Calculated properties

With PBE, we obtain for a 2D sheet of VSSe (isotropic in-plane strain of +1%) a net magnetization of 0.2 Bohr magnetons per atom.